[PBEsol] Cd3SSe2 [No. 164], Se_S⁰ center, calculated in a cell of 24 atoms: density of states within about 0.4 eV of the Fermi energy = 0.159 states/eV per atom